Computed values

When Zr2Ti7O9 (space group P-62m) is calculated with PBE, the bulk modulus is 209 GPa.